Calculations on Zr4TiSn3O16 (space group Pmm2) with r2SCAN meta-GGA (remark: doubtful: the cell and its end members may not have kept one structure) yield a ΔE_mix vs. Pmma ZrTiO4 and Pmma ZrSnO4 of 1.772 meV per atom.